{"formula": "MoRu2Si", "sg": "P4/mmm", "xc": "OFR2", "remark": "doubtful: it includes the strain energy of another functional's geometry", "heat of formation [eV/atom]": -0.34}
{"formula": "rhombohedral Mg2YPd4Al", "sg": "#166", "xc": "PET-OMat-S (machine-learned potential)", "heat of formation [eV/atom]": -0.79}
{"formula": "orthorhombic ordered In0.4Ga0.6As0.4Sb0.6", "sg": "#44", "xc": "rev-vdW-DF2", "remark": "doubtful: it includes the strain energy of another functional's geometry", "heat of formation [eV/atom]": -0.13}
{"formula": "orthorhombic NiPd3Cu8Si4", "sg": "#71", "xc": "r2SCAN meta-GGA", "heat of formation [eV/atom]": -0.19}
{"formula": "rhombohedral Ba3La3YO9", "sg": "#146", "xc": "mBEEF", "remark": "doubtful: it includes the strain energy of another functional's geometry", "heat of formation [eV/atom]": -3.41}
{"formula": "monoclinic Ag2In3", "sg": "#12", "xc": "optB88-vdW", "remark": "doubtful: it relaxed to a cell whose proportions differ from the given one's by over 8%", "heat of formation [eV/atom]": 0.03}
{"formula": "Mn2CoB2", "sg": "Cmmm", "xc": "r2SCAN meta-GGA", "remark": "doubtful: it includes the strain energy of another functional's geometry", "heat of formation [eV/atom]": -0.35}
{"formula": "orthorhombic Hf5W", "sg": "#65", "xc": "r2SCAN+SOC", "heat of formation [eV/atom]": 0.10}
{"formula": "cubic Ni3Ag5Au4In4", "sg": "#215", "xc": "TPSS", "remark": "doubtful: it includes the strain energy of another functional's geometry", "heat of formation [eV/atom]": -0.03}
{"formula": "rhombohedral CsCrTe2", "sg": "#166", "xc": "DFT (PBEsol)", "heat of formation [eV/atom]": -0.49}
{"formula": "monoclinic Sn3Ge4", "sg": "#12", "xc": "MACE-MPA-0 (machine-learned potential)", "heat of formation [eV/atom]": 0.05}
{"formula": "ScPt3Ga3", "sg": "R-3", "xc": "MACE-MPA-0 (machine-learned potential)", "heat of formation [eV/atom]": -0.81}
{"formula": "orthorhombic ordered LaCuAl0.5Ga2.5", "sg": "#38", "xc": "DFT (PBEsol)", "heat of formation [eV/atom]": -0.55}
{"formula": "rhombohedral Ba2PdGe", "sg": "#160", "xc": "DFT (PBEsol)", "heat of formation [eV/atom]": -0.63}
{"formula": "tetragonal ordered Sr2Pd3ZnAl3.5Ga0.5", "sg": "#121", "xc": "BEEF-vdW", "remark": "doubtful: it includes the strain energy of another functional's geometry", "heat of formation [eV/atom]": -0.58}
{"formula": "trigonal ordered LaPtSb0.5P0.5", "sg": "#156", "xc": "PET-OMat-S (machine-learned potential)", "heat of formation [eV/atom]": -1.24}
{"formula": "orthorhombic V2WSi6", "sg": "#21", "xc": "SCAN", "remark": "doubtful: it includes the strain energy of another functional's geometry", "heat of formation [eV/atom]": -0.36}
{"formula": "rhombohedral ordered Hg0.8Zn0.2Se0.4Te0.6", "sg": "#160", "xc": "r2SCAN meta-GGA", "heat of formation [eV/atom]": -0.27}
{"formula": "Mn4FeNi3Ge4", "sg": "Imm2", "xc": "HSE06 hybrid DFT", "remark": "doubtful: it includes the strain energy of another functional's geometry", "heat of formation [eV/atom]": -0.13}
{"formula": "rhombohedral CoRh2SeS3", "sg": "#166", "xc": "HSE06 hybrid DFT", "remark": "doubtful: it includes the strain energy of another functional's geometry", "heat of formation [eV/atom]": -0.43}
{"formula": "TiNbMo", "sg": "P3m1", "xc": "DFT (PBEsol)", "heat of formation [eV/atom]": -0.08}
{"formula": "hexagonal ScPd2Sn", "sg": "#194", "xc": "PET-MAD-S 1.6 (machine-learned potential)", "heat of formation [eV/atom]": -0.84}
{"formula": "La2C2O", "sg": "C2/c", "xc": "SevenNet-l3i5 (machine-learned potential)", "heat of formation [eV/atom]": -1.34}
{"formula": "ZrPdIn2", "sg": "Cmcm", "xc": "DFT-LDA", "remark": "doubtful: it includes the strain energy of another functional's geometry", "heat of formation [eV/atom]": -0.46}